Simulation summary

formula & symmetry & system & functional & remark & result \\
\hline
tetragonal AuPd$_{2}$Zr & No. 139 & Cu substitutional on Pd (Cu$_{Pd}$), 1 out of 16 & PBEsol & - & density of states within about 0.4 eV of the Fermi level 0.356 states/eV per atom \\
monoclinic Pd$_{2}$AsSe & No. 14 & (0 0 1) slab, slab thickness = 14.2 Å & r2SCAN+rVV10 & - & work function 5.10 eV \\
tetragonal SnIr$_{4}$Sr$_{2}$Sb$_{3}$ & No. 115 & neutral Sr vacancy (V$_{Sr}$), 30-atom supercell, elemental reference states & r2SCAN+SOC & doubtful: it includes the strain energy of another functional's geometry & formation energy 3.67 eV \\
Pt4PdNi3Ge8 & Cm & Co substituting for Ni (site 3 of 3), 1 in 6 & r²SCAN & - & lattice constant a 11.17 Å; lattice constant b 7.171 Å; lattice constant c 6.062 Å; mean distance from the doped site to its 6 nearest neighbours 2.418 Å; change in volume per atom -0.375 % \\
tetragonal ZnIr$_{2}$Fe & No. 123 & Pt substitutional on Ir (Pt$_{Ir}$), 1 out of 16 & PBEsol & - & lattice constant a 2.723 Å; lattice constant c 7.096 Å; mean distance from the doped site to its 12 nearest neighbours 2.673 Å; change in volume per atom 0.393 % \\
hexagonal Ga$_{3}$N$_{2}$As & No. 186 & Mn substitutional on Ga (Mn$_{Ga}$) (next to 4 N), 1 out of 24 & N12 & doubtful: it includes the strain energy of another functional's geometry & substitution energy 0.73 eV \\
hexagonal GaZnTi & No. 187 & (11$\bar{2}$0) slab, slab thickness = 8.4 Å & HSEsol & - & density of states within about 0.2 eV of the Fermi level 0.458 states/eV per atom \\
tetragonal Mo$_{5}$Ta$_{4}$Ti & No. 123 & (1 0 1) slab, slab thickness = 9.4 Å & r2SCAN+SOC & - & work function 3.88 eV \\
tetragonal Ga$_{3}$PtBa & No. 107 & neutral Ga-on-Pt antisite (Ga$_{Pt}$), periodic cell with 25 atoms & LDA & - & density of states within about 0.4 eV of the Fermi level 0.476 states/eV per atom \\
hexagonal InZr$_{3}$Hf$_{3}$ & No. 176 & neutral B interstitial (B$_{i}$), periodic cell with 28 atoms & HSE06 & - & density of states within about 0.4 eV of the Fermi level 0.637 states/eV per atom \\
tetragonal W$_{7}$Ti & No. 123 & neutral O interstitial (O$_{i}$), periodic cell with 32 atoms & SG4 & - & density of states within about 0.4 eV of the Fermi level 0.454 states/eV per atom \\
monoclinic Ga$_{2}$TeSe$_{4}$ & No. 12 & - & r2SCAN+D4 & doubtful: the cell and its end members may not have kept one structure & energy of mixing from Ga2Se5 and Ga2Te5 in the C2/m structure -69.69 meV/atom \\
orthorhombic GaNi$_{5}$Ir$_{2}$ & No. 69 & (1 1 0) slab, slab thickness = 4.2 Å & PBEsol & - & mean distance to the nearest neighbour 2.502 Å; distance between the film's outermost nuclei 2.371 Å; shortest distance between two atoms 2.486 Å \\
famatinite Cu3SbS4 & I-42m & Ga substituting for Sb, 1 in 4 & r2SCAN+D3(BJ)-ATM+SOC & - & substitution energy -1.73 eV \\
orthorhombic CuGdO$_{3}$ & No. 62 & (1 0 0) slab, slab thickness = 6.2 Å & HISS & - & calculated band gap 2.08 eV \\
tetragonal AlAgSiS$_{4}$ & No. 82 & Ni substitutional on Al (Ni$_{Al}$), 1 out of 5 & PBEsol & - & net spin moment of the cell 3 μB; largest spin moment on one atom 1.270 μB \\
tetragonal SnIn$_{2}$AgAu$_{2}$ & No. 115 & - & MS-PBEl & - & density of states within about 0.4 eV of the Fermi level 0.352 states/eV per atom \\
CdZn4Se2Te3 & Cm & (010) surface, 4.2 Å film & r²SCAN & - & surface energy 0.27 J/m² \\
Y2ZrO5 & C2/c & neutral O vacancy (site 3 of 3), 32-atom cell & HSE06 & - & mean outward shift of the defect site's first shell of neighbours 0.034 Å; largest shift of a host atom 0.053 Å \\
La2ScAlO6 & P21/c & Ca substituting for Sc, 1 in 4 & r2SCAN+D3(BJ)-ATM & doubtful: the moment doesn't fit the electron count, so bands are partly filled on this k-mesh & net spin moment of the cell 0.630 μB; largest spin moment on one atom 0.053 μB \\
monoclinic MoZnO$_{4}$ & No. 12 & F substitutional on O (F$_{O}$) (site 3 of 5), 1 out of 16 & BEEF-vdW & doubtful: it includes the strain energy of another functional's geometry & substitution energy 0.49 eV \\
stannite HgCu$_{2}$SiTe$_{4}$ & No. 121 & Ge substitutional on Si (Ge$_{Si}$), 1 out of 5 & r²SCAN & - & calculated widest gap near the Fermi level 0.216 eV; calculated gap between filled and empty levels 0.216 eV \\
tetragonal WTa & No. 129 & Pb substitutional on Ta (Pb$_{Ta}$), 1 out of 16 & PET-OMat-S (machine-learned potential) & - & substitution energy 2.48 eV \\
Mg2Ga & P-62m & Li substituting for Mg (next to 6 Ga and 6 Mg), 1 in 24 & r²SCAN & - & substitution energy -0.45 eV \\